DFT results

According to r2SCAN+rVV10, Bi6GeTe10 in R-3m, rhombohedral has an electrons per atom (filled shells, Ge 4s) of 1.9, a band centre from the valence band top (filled shells, Ge 4s) of -7.17 eV, an electrons per atom (filled shells, Ge 4p) of 2.1, an electrons per atom (filled shells, Bi 6s) of 2.0, a band centre from the valence band top (filled shells, Bi 6s) of -10.90 eV and an electrons per atom (filled shells, Bi 6p) of 2.6. According to r²SCAN, Y2AuAl in Amm2, orthorhombic has an elastic constant (C11) of 124 GPa, an elastic constant (C12) of 67.5 GPa, an elastic constant (C13) of 55.3 GPa, an elastic constant (C22) of 88.1 GPa, an elastic constant (C23) of 51.1 GPa and an elastic constant (C33) of 134 GPa. At the r²SCAN level, NiAs-type IrSb shows an absorption of a small sphere in water (400 to 700 nm) of 22 μm²/μm³ and an absorption of a small sphere in water (700 to 1350 nm) of 6.6 μm²/μm³. According to r2SCAN+rVV10, RbGd2CuTe4 in Cmcm, orthorhombic has a mean spins with what they induce (Gd) of 7 μB. According to r²SCAN, Y2Ru2Si2B in C2/m, monoclinic has a resistivity times mean free path along worst axis of 43.8 ×10⁻¹⁶ Ω m². According to HSE, LiBaInF6 in P-31c, trigonal has a calculated band gap of 7.74 eV. At the r2SCAN shifted to the HSE06 gap level, YCoH4 in Cmcm, orthorhombic shows a refractive index at 589 nm (along a) of 3.28, a refractive index at 589 nm (along b) of 3.41 and a refractive index at 589 nm (along c) of 3.64. At the r²SCAN level, Rb3AuSi4 in Pmmn, orthorhombic shows a formation energy of -0.21 eV/atom. According to r²SCAN, LaAsO in P21/m has a mean Bader basin volume (La) of 20.0 Å³, a mean Bader basin volume (As) of 28.4 Å³ and a mean Bader basin volume (O) of 13.8 Å³. According to r²SCAN, VCrPt3 in C2/c, monoclinic has a resistivity times mean free path along worst axis of 25.3 ×10⁻¹⁶ Ω m². At the r²SCAN level, Ca2PdPt3Ge4 in P-4m2 shows a reflectance (450 nm) of 45 %, a reflectance (550 nm) of 64 %, a reflectance (633 nm) of 69 % and a reflectance (650 nm) of 70 %. According to r²SCAN, Co2CrS4 in Imma has a shear modulus of 52.7 GPa, a Young's modulus of 134 GPa, a Poisson ratio of 0.27, a density of 4.35 g/cm³, a hydrostatic bulk modulus of 98.7 GPa and a universal anisotropy index of 0.11.